compound  symmetry  functional  energy of formation [eV per atom]
L10 FePd  -  r2SCAN meta-GGA  -0.12
tetragonal Be$_{5}$CN$_{2}$  I-4m2  r2SCANh  -0.77